Computed values

* ordered LiTa₀.₅Nb₀.₅O₃ (space group R3̄): DFT (r2SCAN) (remark: doubtful: it includes the strain energy of another functional's geometry) energy of mixing from LiNbO3 and LiTaO3 in the R-3c structure -1.858 meV/atom
* platinum, (001)-oriented surface, d_slab = 15.7 Å: WC (remark: doubtful: it includes the strain energy of another functional's geometry) surface energy 2.15 J/m2; vs experiment: Pt (Fm-3m): mean surface energy = 2.28 J/m² (solid at melting point)
* Ag (space group Fm-3m), (110) surface, 4.2 Å film: SCC-DFTB (tight binding) density of states within about 0.2 eV of the Fermi level 0.400 states/eV per atom
* corundum-type indium oxide, indium-site cadmium (Cd_In), doped with 12.5% cadmium: DFT (r2SCAN) calculated widest gap near the Fermi level 1.438 eV, calculated gap between filled and empty levels 0.000 eV; vs experiment: undoped In2O3 (corundum type, R-3c): band gap = 3.0 eV (approximate)
* CuPt-ordered Ga₀.₅Al₀.₅As (space group R3m), (112̄0)-oriented surface, d_slab = 8.0 Å: HSE06@PBE ionization energy 5.52 eV
* magnesium acetylide (space group I4/mmm), (001)-oriented surface, d_slab = 5.6 Å: PET-OMAD-S (machine-learned potential) surface energy 1.06 J/m2
* Al8C3Ge3 (space group Cm): PET-MAD-S 1.6 (machine-learned potential) formation energy 0.07 eV/atom
* LaPd₂Ga₃ (space group P6/mmm), neutral palladium-on-gallium antisite defect (Pd_Ga), 36-atom host supercell: DFT (r2SCAN) density of states within about 0.4 eV of the Fermi level 0.435 states/eV per atom
* sodium bismuth sulfide (space group R3̄m), (112̄0)-oriented surface, d_slab = 16.1 Å: revPBE+D3(BJ) electron affinity 3.14 eV
* ordered Sn₀.₅Ge₀.₂₅Si₀.₂₅N (space group Pma2): DFT (PBE) density 6.000 g/cm³, mean distance to the nearest neighbour 1.919 Å, lattice constant a 5.612 Å, lattice constant b 7.686 Å, lattice constant c 5.058 Å, mean distance from Sn to its 4 nearest neighbours 2.470 Å
* antimony trisulfide (space group C2/m), freestanding sheet, 2L: PET-OMat-S+D3(BJ) (machine-learned potential) cleavage energy 0.30 J/m2
* SrAu₅ (space group P6/mmm), neutral gold-site vacancy (V_Au) (8-fold site), Au-rich environment, 54 atoms per supercell: DFT (r2SCAN) formation energy 0.75 eV
* Ga₂PBi (space group R3m), (112̄0)-oriented surface, d_slab = 6.3 Å: DFT (PBE) ionization energy 4.58 eV
* potassium hexafluoroplatinate(IV) (space group P3̄m1), potassium-site cesium (Cs_K), on 1 of 12 sublattice sites: DFT (PBE) lattice constant a 5.944 Å, lattice constant c 4.813 Å, mean distance from the doped site to its 12 nearest neighbours 3.086 Å, change in volume per atom 2.837 %
* ordered Mg₀.₅Zn₀.₅Se (space group R3̄m), (101̄0)-oriented surface, d_slab = 5.5 Å: DFT (r2SCAN) mean distance to the nearest neighbour 2.419 Å, distance between the film's outermost nuclei 4.450 Å, shortest distance between two atoms 2.272 Å
* InCu₂Sb (space group P6̄m2), (112̄0)-oriented surface, d_slab = 10.5 Å: AM05 density of states within about 0.2 eV of the Fermi level 0.410 states/eV per atom
* LaBiO₂I₂ (space group P4mm), freestanding sheet, 3L: PBE+D3(BJ) cleavage energy 0.34 J/m2
* AgGaSeTe (space group P3m1), (112̄0)-oriented surface, d_slab = 7.7 Å: DFT (PBEsol) (remark: doubtful: the cells may differ in a second way, such as a distortion that only some of them made, so their differences needn't come from the stated change) calculated smallest direct gap 1.155 eV
* Hf₂CN (space group P3̄m1), (101̄0)-oriented surface, d_slab = 8.2 Å: r2SCAN+SOC work function 3.49 eV
* InGa₃Al₂N₆ (space group R3), neutral nitrogen-site vacancy (V_N) (site 1 of 4), 24-atom supercell, referenced to the pure elements: DFT (r2SCAN) (remark: doubtful: it includes the strain energy of another functional's geometry) formation energy 4.69 eV
* NaScSe₂O₆ (space group Pnma), scandium-site hafnium (Hf_Sc), on 1 of 4 sublattice sites: DFT (r2SCAN) (remark: doubtful: two programs disagree under PBEsol) net spin moment of the cell 1.001 μB, largest spin moment on one atom 0.262 μB
* NbSSe (space group P6₃mc): DFT (LDA) (remark: doubtful: it includes the strain energy of another functional's geometry) formation energy -1.10 eV/atom
* Ge2C3 (space group R3m), sheet, 1 layer: rev-vdW-DF2 (remark: doubtful) cleavage energy 0.52 J/m2
* Al₃In₂GaN₆ (space group P1): DFT (PBE) hole mass (harmonic mean over directions) 0.521 m_e, shear modulus (Hill average) 91.77 GPa, Young's modulus (Hill average) 232.2 GPa, highest zone-centre vibration of the computed cell 684.3 cm⁻¹, energy of mixing from AlGaN2 and AlInN2 in the Cm structure -6.379 meV/atom, Poisson's ratio (Hill average) 0.265